Simulation summary

formula	symmetry	method	result
orthorhombic ScOBr (scandium oxybromide)	Pmmn, #59	an optimally tuned hybrid (PBE-based, with a spin-orbit correction)	computed direct–fundamental bandgap difference (optimally tuned hybrid functional) 0.00 eV
calcite CaCO3	R-3c	an optimally tuned hybrid (PBE-based)	computed direct–fundamental bandgap difference (optimally tuned hybrid functional) 0.26 eV; tuned short-range Hartree–Fock exchange fraction 36.4 %; spread of the WF selected for tuning 1.61 Å²
hexagonal Li₃P₇ (trilithium heptaphosphide)	P6₃, #173	an optimally tuned hybrid (PBE-based)	computed direct–fundamental bandgap difference (optimally tuned hybrid functional) 0.03 eV; tuned short-range Hartree–Fock exchange fraction 30.0 %; spread of the WF selected for tuning 4.87 Å²
orthorhombic RbAg₂BS₃	Pmmn, #59	an optimally tuned hybrid (PBE-based, with a spin-orbit correction)	computed direct–fundamental bandgap difference (optimally tuned hybrid functional) 0.00 eV
Li4AgI5	I-4	an optimally tuned hybrid (PBE-based, with a spin-orbit correction)	computed direct–fundamental bandgap difference (optimally tuned hybrid functional) 0.00 eV
triclinic Ag₆Al₂Ge₂O₉	P1, #1	an optimally tuned hybrid (PBE-based, with a spin-orbit correction)	computed direct–fundamental bandgap difference (optimally tuned hybrid functional) 0.11 eV
rhombohedral Li₇N₂Cl	R3̄m, #166	an optimally tuned hybrid (PBE-based)	computed direct–fundamental bandgap difference (optimally tuned hybrid functional) 0.12 eV; tuned short-range Hartree–Fock exchange fraction 22.6 %; spread of the WF selected for tuning 2.08 Å²
LiBeSb	P63mc	an optimally tuned hybrid (PBE-based, with a spin-orbit correction)	computed direct–fundamental bandgap difference (optimally tuned hybrid functional) 0.40 eV